DFT results

Compound  Space group  Case  Functional  Remark  Mean electron effective mass [m_e]
Mg$_3$HfMn$_2$N$_6$  C2/m, #12  -  DFT (r2SCAN)  not the ground state; doubtful  0.52
Li2BaSrSb2  P-3m1  -  DFT (r2SCAN)  -  0.40
ScSiGeTaO$_8$  I$\bar{4}$m2, #119  -  mBJ  doubtful  3.81
Cd2HgC3N6  C2/m  -  SCAN+rVV10  -  0.84
Zr2Pt2GaBi  I-42d  -  r²SCAN+D3(BJ)-ATM  -  0.84
Pb2SnSTe2  P-3m1  -  revTPSS  -  0.13
NaLiMgTe$_2$  Cm, #8  -  MVS  -  0.24
BeGeSb$_2$  I$\bar{4}$2d, #122  -  DFT (r2SCAN)  doubtful: the gap is so narrow that the bands may be inverted  0.27
Si$_4$AsN$_3$O$_2$  P1, #1  -  DFT (r2SCAN)  -  0.60
Sb2ScBiSe3Te3  Pm  -  rev-vdW-DF2  -  0.26
HfZrSn2S8  C2/m  -  mBJ  -  0.33
Pb$_3$Sn$_2$STe$_4$  R3m, #160  -  DFT (r2SCAN)  -  0.17
CsKZn2As2  P-3m1  -  TASK  -  0.11
ReTe$_2$  P$\bar{1}$, #2  -  r²SCAN+D3(BJ)  -  0.91
Mg$_2$CdZn$_2$Te$_5$  I$\bar{4}$m2, #119  -  DFT (r2SCAN)  -  0.15
Cs$_2$Pt$_2$NiSe$_4$  Fmmm, #69  -  PBEsol+U  -  0.60
BeCuAgCl$_4$  I$\bar{4}$, #82  -  TASK  -  0.45
SnSiN$_2$  Ima2, #46  -  DFT (PBEsol)  -  0.31
Sc$_2$Te$_3$  P2$_1$/m, #11  -  DFT (r2SCAN)  -  0.64
Fr$_2$NiH$_2$F$_2$  Fmmm, #69  -  DFT (PBEsol)  -  1.15
Sn2Pt2SSe7  Cm  sheet, 1 layer  DFT (r2SCAN)  -  0.47
Ca2WO5  C2  -  DFT (r2SCAN)  -  2.80
MgSnSi$_2$O$_6$  R3, #146  two-dimensional (2D) nanosheet, 2-layer slab  r²SCAN-L  doubtful  1.20
HfZrSe$_4$  Pc, #7  -  LAK  doubtful  1.36
MgPb4S4Se  Imm2  -  revTPSS  -  0.21
K$_2$Li$_3$AgV$_2$O$_8$  P$\bar{4}$, #81  -  LAK  -  1.99
SnHgS$_2$  R$\bar{3}$m, #166  -  DFT (r2SCAN)  -  0.27
Hf$_2$ZrTiPt$_4$S$_{16}$  C2/m, #12  -  DFT-LDA  -  0.55
Cd$_2$Zn$_3$STe$_4$  R3m, #160  -  DFT (r2SCAN)  -  0.13
Mg$_3$Zn$_3$S$_5$Se  Cm, #8  -  DFT (r2SCAN)  -  0.23
Rb2AgBiCl6  I4/m  -  DFT-LDA  -  0.47
H$_2$Al$_2$TeSeO$_{10}$  C2, #5  -  DFT (r2SCAN)  -  0.59